First-principles data

## WSnO4 (P213), Al substituting for Sn, 1 in 4
PBE0 results
calculated gap between the highest occupied and lowest unoccupied levels: 2.930 eV
net spin magnetisation per cell: 1 μ_B
largest local spin magnetic moment μ_spin: 0.250 μ_B

## Sc8Te (P-62m, hexagonal), neutral C_{i} center, periodic cell with 27 atoms
DFT (r2SCAN) results
largest atomic shift in the host crystal: 0.129 Å

## ZrNbNO3 (P21), (100) surface, 10.0 Å film
DFT (PBEsol) results
E_vac − E_CBM: 4.47 eV

## RhNi2Zn3 (P4/mmm, tetragonal), Co_{Ni} center, site fraction 1/8
hybrid DFT (HSE06) results
energy of substitution: 1.24 eV

## Sn4GeTe5 (R-3m, rhombohedral)
DFT (PBEsol) results
elastic tensor component C44: 54.08 GPa
Poisson's ratio (Voigt–Reuss–Hill average): 0.222
polycrystalline longitudinal sound velocity: 3.767 km/s
transverse acoustic velocity vT in polycrystalline form: 2.252 km/s
θD from elastic constants: 238.8 K
experiment: Sn0.8Ge0.2Te (alloy, NaCl type, Fm-3m): Debye temperature 130 K (powder, effective value for Sn atoms, cubic phase, p-type, Mössbauer recoilless fraction)

## Sn5HgSe6 (C2/m, monoclinic), neutral V_{Sn} center (site 3 of 3), periodic cell with 36 atoms
DFT (LDA) results
density of electronic states g(E) within roughly 0.4 eV on either side of the Fermi level: 0.336 states/eV per atom

## InBi2Se4 (R-3m)
rVV10 results
calculated band-gap energy: 0.00 eV

## Sr2CoReO6 (P21/c), (010) surface, 5.5 Å film
CHGNet 0.3.0 (machine-learned potential) results
remark: not the ground state
surface energy per unit area: 0.58 J/m^2

## CoCr2Te4 (C2/m, monoclinic), (110)-oriented surface, 11.2 Å slab
PBEsol+DMFT results
maximum long-time d-shell magnetic moment in the paramagnetic phase: 3.971 μ_B
instantaneous d-shell moment (maximum over sites): 4.112 μ_B

## Rh4NiSi2 (R-3m, rhombohedral), (10-11)-oriented surface, 10.3 Å slab
hybrid DFT (HSE06) results
remark: doubtful: it includes the strain energy of another functional's geometry
surface energy per unit area: 1.66 J/m^2

## CdHgTe2 (P21/c, monoclinic), two-dimensional crystal, layer count 3
r2SCAN+D3(BJ) results
E_vac − E_CBM: 4.52 eV

## Na2CdGeO4 (I-4, tetragonal), neutral V_{Ge} center, periodic cell with 40 atoms
r2SCAN+D3(BJ) results
net spin magnetisation per cell: 4 μ_B
largest local spin magnetic moment μ_spin: 0.960 μ_B

## Mg2Cd2HgS5 (Cm, monoclinic), (010)-oriented surface, 6.1 Å slab
hybrid DFT (HSE06) results
surface energy per unit area: 0.47 J/m^2

## AlBAs2 (P-4m2, tetragonal)
HISS results
calculated maximum gap around the Fermi energy: 1.526 eV
calculated gap between the highest occupied and lowest unoccupied levels: 1.526 eV

## Cs2PdS2 (Cmc21, orthorhombic), (010)-oriented surface, 12.5 Å slab
hybrid DFT (HSE06) results
valence band maximum below the vacuum level: 3.27 eV

## BaScIrO6 (P312, trigonal), neutral Sc_{i} center, periodic cell with 27 atoms
DFT (LDA) results
density of electronic states g(E) within roughly 0.4 eV on either side of the Fermi level: 0.409 states/eV per atom
spin polarization near the Fermi level: 9.41 %
net spin magnetisation per cell: 8.735 μ_B
largest local spin magnetic moment μ_spin: 1.384 μ_B